DFT (PBEsol) run on Ca3VCAs2 [#187] finished: net magnetic moment μ = 0.32 μB/atom
AM05 run on ordered NaMnP0.5As0.5 [#99], spins alternating (110) planes finished: net magnetic moment μ = 0.00 μB/atom
rVV10 run on Co3Pd2Ni2 [R3m] finished: net magnetic moment μ = 1.02 μB/atom
r2SCAN meta-GGA run on Ru4SiPd [#187] finished: net magnetic moment μ = 0.53 μB/atom
BLYP run on FePtPdNi [Pmmm], -3.6% biaxial strain in the (010) plane finished: net magnetic moment μ = 1.12 μB/atom
DFT (PBE) run on Co2CuIn [P3m1], on the lattice of Co2CuAl finished: net magnetic moment μ = 0.75 μB/atom
DFT-LDA run on α-ferric fluoride (remark: not the ground state) finished: net magnetic moment μ = 1.25 μB/atom
DFT (PBE) run on DyAuGe [P63mc] finished: net magnetic moment μ = 1.64 μB/atom
DFT (PBE) run on Ca2RhNiIn2 [#11] finished: net magnetic moment μ = 0.00 μB/atom
LAK run on Mn2As [P4/nmm] finished: net magnetic moment μ = 0.00 μB/atom
DFT (PBE) run on Rh2Co2Pb5 [#69] finished: net magnetic moment μ = 0.00 μB/atom
r2SCAN meta-GGA run on K2Mn8O17 [C2/m] finished: net magnetic moment μ = 0.89 μB/atom
optB88-vdW run on Ti3Mn3InSb [#38], +2.4% biaxial strain in the (001) plane, other dimensions held (remark: doubtful) finished: net magnetic moment μ = 0.56 μB/atom
DFT (PBEsol) run on ordered FeSn0.5Si0.5 [#187] finished: net magnetic moment μ = 0.57 μB/atom
DFT (PBE) run on CaNi2Zn3 [P6/mmm] finished: net magnetic moment μ = 0.00 μB/atom
DFT (PBEsol) run on CrMnO4 [#11], +0.8% uniaxial strain along [001] finished: net magnetic moment μ = 0.83 μB/atom [expt.: unstrained Mn0.5Cr0.5O2 (alloy, orthorhombically distorted rutile, CaCl2 type, Pnnm): saturation moment per atom 0.107 μB]
DFT (PBE) run on bcc elemental iron finished: net magnetic moment μ = 2.20 μB/atom [expt.: saturation moment per atom 2.2 μB (bcc, 0 K)]
DFT (PBEsol) run on PdNi6Al [#123], +1.6% biaxial strain in the (001) plane finished: net magnetic moment μ = 0.29 μB/atom
DFT (PBEsol) run on Mn2FeNi3 [#47], -3% uniaxial strain along [100] finished: net magnetic moment μ = 0.95 μB/atom
DFT (PBE) run on Fe4Pd2PtNi [C2/m], on the lattice of Fe4Co2PtNi finished: net magnetic moment μ = 1.59 μB/atom
DFT-LDA run on manganous chloride [#12], +2.4% biaxial strain in the (001) plane, other dimensions held finished: net magnetic moment μ = 0.00 μB/atom
vdW-DF-C09 run on Fe3In2 [#166] finished: net magnetic moment μ = 1.17 μB/atom
DFT (PBEsol) run on CrAu4 [#87], +1% uniaxial strain along [100], other dimensions held finished: net magnetic moment μ = 0.76 μB/atom
PBE+U run on Rb5Mn2FeO6 [#122] finished: net magnetic moment μ = 0.36 μB/atom
DFT-LDA run on Ni7Ru [#229], on the lattice of Fe7Ru finished: net magnetic moment μ = 0.00 μB/atom
r2SCAN meta-GGA run on MnVS4 [Cmmm] (remark: doubtful) finished: net magnetic moment μ = 0.37 μB/atom
PBE+U run on Na3VGe2O7 [#194] finished: net magnetic moment μ = 0.15 μB/atom
DFT-LDA run on Bh-ordered CoPt, at 6 GPa finished: net magnetic moment μ = 1.07 μB/atom [expt.: CoPt (CuAu type, P4/mmm) at ambient pressure: saturation moment per atom 1 μB (0 K, ordered state)]
DFT (PBEsol) run on ordered Hf0.5Ti0.5MoO4 [#10], +0.5% uniaxial strain along [001] finished: net magnetic moment μ = 0.33 μB/atom
r2SCAN meta-GGA run on MnCo2Ge [Fm-3m], at 8 GPa finished: net magnetic moment μ = 1.25 μB/atom [expt.: MnCo2Ge (L21, Fm-3m) at ambient pressure: saturation moment per atom 1.28 μB (spontaneous magnetisation at 4.2 or 5 K)]
optB88-vdW run on Fe3Ni3Se8 [#12], -4.5% biaxial strain in the (001) plane finished: net magnetic moment μ = 0.10 μB/atom
DFT (PBE) run on TaCoCu [Cmcm], +3% shear strain between [001] and [010] finished: net magnetic moment μ = 0.22 μB/atom